Computed values

- Bi2 Br1 La1 O4 (P4/mmm, #123), uniaxially strained by +1.6% along [100]: DD-r2SCANH computed minimum direct band gap 3.327 eV
- Cd1 Hg2 S3 Te1 Zn1 (Amm2, #38), shear strain of +6.75% between the [010] and [001] directions: B1WC computed minimum direct band gap 0.819 eV
- Mg2 Sn1 Te5 Zn2 (Imm2, #44): DSH computed minimum direct band gap 2.169 eV
- Ag1 I4 Li2 Na1 (I-42m, #121), uniaxially strained by -4.5% along [110], zero transverse strain: hybrid DFT (HSE06) computed minimum direct band gap 4.183 eV
- Mg2HgZnS4 (R3m): vdW-DF2 computed minimum direct band gap 0.933 eV
- Cs1 Cu1 K4 O2 Se1 (P4/mmm, #123), uniaxially strained by -0.75% along [001]: HISS computed minimum direct band gap 3.147 eV
- Cs1 F6 Pt1 Rb1 (P312, #149): DD-RSH-CAM computed minimum direct band gap 10.02 eV
- Ga3AlAs3Sb (R3m): r2SCANh computed minimum direct band gap 0.788 eV
- C7 Si4 Sn1 (P1, #1): hybrid DFT (HSE06) (remark: doubtful) computed minimum direct band gap 0.831 eV
- Ga3 Ge3 S2 Sb3 Se1 (P31m, #157): HISS computed minimum direct band gap 1.087 eV
- Hg2 Se2 Sn1 Te2 (P2, #3), at p = 6 GPa: DFT (PBEsol) (remark: doubtful: the gap is so narrow that the bands may be crossed or inverted) computed minimum direct band gap 0.097 eV
- Ba1 Cl1 F1 (P4/nmm, #129), using the EuFCl cell parameters: DFT (PBEsol) computed minimum direct band gap 4.629 eV